According to GLLB-SC, monoclinic Ga₃PAs₂ [Cm] (Imm2 ordered phase) has a computed VBM–CBM gap of 1.57 eV.

At the vdW-DF-C09 level, rhombohedral WC [R3m] (-1.2% equibiaxial strain in (0001)) shows a DOS within ~0.2 eV of EF of 0.396 states/eV per atom, an average electron speed at the Fermi level of 4.568 10⁵ m/s, an E_strained − E_unstrained of 6.468 meV/atom and an avg. in-plane stress (+ = tension) of -8.728 GPa.

At the PET-OMat-S (machine-learned potential) level, orthorhombic VZr₃N₄ [Cmmm] shows a bulk modulus K of 234 GPa.

According to DFT (PBE), monoclinic Au₂Ni₃Sn₂ [C2/m] (+0.75% uniaxial deformation along [001]) has an a-axis lattice constant of 11.97 Å, a lattice parameter b of 4.050 Å, a cell parameter along the c axis of 5.322 Å, a mass per unit volume of 10.95 g/cm^3, an average nearest-neighbor distance of 2.595 Å and a minimum first-shell distance around Ni of 2.583 Å.

At the PET-OMat-S (machine-learned potential) level, tetragonal RuMo₂Pd [P4/mmm] shows an E_f of 0.23 eV per atom.

According to r2SCAN meta-GGA, trigonal Rb₂AgI₃ [P3̄m1] (remark: doubtful) has a mh* (harmonic average over directions) of 2.031 m0.

At the r²SCAN+rVV10 level, orthorhombic W₃MoSe₈ [Imm2] (-1% equibiaxial strain in (001)) shows a mh* (harmonic average over directions) of 0.781 m0.

According to GFN1-xTB (tight binding), monoclinic InGa₃Al₂P₆ [Cm] has a frequency of the lowest Γ-point optical mode (negative values denote imaginary frequencies) of 50.92 1/cm.

According to DFT (PBEsol), monoclinic CdIn₂SnSb₄ [Cm] has an In-site bond length averaged over the 4 nearest neighbours of 2.823 Å.

According to PET-OMat-S (machine-learned potential), hexagonal WN [P6₃/mmc] (+3% equibiaxial strain in (0001)) has an E_strained − E_unstrained of 41.51 meV/atom and an avg. in-plane stress (+ = tension) of 20.11 GPa.

At the B3LYP level, ZnTe shows a computed VBM–CBM gap of 2.57 eV. In the lab, it shows a band gap of 2.26 eV (bulk).

According to DFT (PBE), rhombohedral PbHgSeTe [R3m] has a mass per unit volume of 6.491 g/cm^3, an average nearest-neighbor distance of 2.846 Å, an a-axis lattice constant of 4.741 Å, a cell parameter along the c axis of 24.22 Å and a Pb-site bond length averaged over the 4 nearest neighbours of 3.036 Å.

At the revPBE level, a sheet of HfSnS4 shows an ionization potential of 6.44 eV.

According to DFT (PBEsol), Cu2AlGaO4 [P-3m1] has an electron band mass of 0.54 m0.

According to r2SCAN meta-GGA, CuZn4O5 [I-4m2] has a volume per atom of 11.8 A^3/atom.

According to DFT-LDA, trigonal AgSbBr₄ [P3m1] has an E_f of -0.58 eV per atom.

According to PET-OMAD-S (machine-learned potential), monoclinic TiIrCo₂Si₄ [Pm] (at 12 GPa) has a volume per atom of 11.6 A^3/atom.

At the DFT (PBEsol) level, wurtzite HgSe [P6₃mc] (lattice fixed to that of CdSe) shows a frequency of the lowest Γ-point optical mode (negative values denote imaginary frequencies) of 16.66 1/cm.

At the PW91 level, trigonal Zn₂STe [P3m1] shows a computed minimum direct band gap of 0.200 eV.

According to DFT (PBEsol), orthorhombic GeSnO₄ [Cmmm] (remark: doubtful) has an average electronic part of the relative permittivity of 4.664 and a mean long-wavelength refractive index of 2.160.

At the DFT (PBE) level, monoclinic Cd₄HgS₂Te₃ [Cm] (+1% equibiaxial strain in (100)) shows a first-shell Hg bond distance (max.) of 2.879 Å and a perpendicular strain ε⊥ along the (100) normal of -0.994 %.

At the DFT (PBEsol) level, tetragonal TlRbH₂ [P4/mmm] shows an E_f of 0.19 eV per atom.

At the PET-MAD-S 1.6 (machine-learned potential) level, hexagonal TaNb₃N₄ [P6̄m2] (+1.6% uniaxial deformation along [112̄0]) shows an E_strained − E_unstrained of 3.230 meV/atom and a uniaxial stress (tension positive) of 6.169 GPa.

At the DFT (PBE) level, tetragonal Sn₂ZrTiO₆ [P4mm] shows a mh* (harmonic average over directions) of 0.508 m0.